First-principles data

Compound, Space group, Method, Result
S12A7, P1, "the study of doping limits (r2SCAN, against HSE06's band edges)", VBM-referenced Fermi energy at the hole-doping limit 2.02 eV; n-type pinning energy below the CBM -0.72 eV
Mg2SSe, R-3m, "the study of doping limits (r2SCAN+rVV10, against HSE06's band edges)", VBM-referenced Fermi energy at the hole-doping limit -0.22 eV; n-type pinning energy below the CBM -0.07 eV; larger of the n-type and p-type doping limits -0.07 eV